{"formula": "Pt4NiCu4", "sg": "I4/mmm", "case": "(001) surface, 7.3 Å film", "xc": "hybrid DFT (HSE06)", "density of states within about 0.2 eV of the Fermi level [states/eV per atom]": 0.468}
{"formula": "TaNb2O6", "sg": "P42/mnm", "case": "(001) surface, 4.4 Å film", "xc": "hybrid DFT (HSE06)", "density of states within about 0.2 eV of the Fermi level [states/eV per atom]": 0.317}
{"formula": "IrPt", "sg": "I41/amd", "case": "(001) surface, 7.8 Å film", "xc": "DFT (r2SCAN)", "remark": "doubtful", "density of states within about 0.2 eV of the Fermi level [states/eV per atom]": 1.211}
{"formula": "YAuAgAl (110) surface", "sg": "F-43m, cubic", "case": "thickness t = 7.1 Å", "xc": "TASK", "density of states within about 0.2 eV of the Fermi level [states/eV per atom]": 0.607}
{"formula": "Co2PtAl3", "case": "(110) film, about 8 Å thick (on the ordered crystal's own axes)", "xc": "hybrid DFT (HSE06)", "density of states within about 0.2 eV of the Fermi level [states/eV per atom]": 0.318, "spin polarisation near the Fermi level [%]": 1.57, "largest spin moment on one atom [μB]": 1.763}
{"formula": "Fe2CoNi4", "sg": "R3m, rhombohedral", "xc": "DFT (PBEsol)", "density of states within about 0.2 eV of the Fermi level [states/eV per atom]": 1.211, "spin polarisation near the Fermi level [%]": -61.06, "largest spin moment on one atom [μB]": 2.396}
{"formula": "Mn3P (100) surface", "sg": "I-4, tetragonal", "case": "thickness t = 8.8 Å", "xc": "DFT (PBEsol)", "remark": "doubtful", "density of states within about 0.2 eV of the Fermi level [states/eV per atom]": 0.975, "spin polarisation near the Fermi level [%]": -9.70, "largest spin moment on one atom [μB]": 3.346}
{"formula": "Pd3Ag2Sn", "sg": "Cmmm", "case": "(010) surface, 18.4 Å film", "xc": "DFT (r2SCAN)", "density of states within about 0.2 eV of the Fermi level [states/eV per atom]": 0.254}
{"formula": "PdAuBi4 (001) surface", "sg": "P21/c, monoclinic", "case": "thickness t = 10.2 Å", "xc": "DFT (PBEsol)", "density of states within about 0.2 eV of the Fermi level [states/eV per atom]": 0.476}
{"formula": "Pt2GeSi2", "sg": "P21/m, monoclinic", "xc": "HSEsol+SOC", "density of states within about 0.2 eV of the Fermi level [states/eV per atom]": 0.262}
{"formula": "BaHg2 (110) surface", "sg": "Imma, orthorhombic", "case": "thickness t = 10.8 Å", "xc": "BEEF-vdW", "density of states within about 0.2 eV of the Fermi level [states/eV per atom]": 0.798}
{"formula": "Mo2Rh2Pt5", "sg": "C2/m, monoclinic", "xc": "DFT-LDA", "density of states within about 0.2 eV of the Fermi level [states/eV per atom]": 0.882}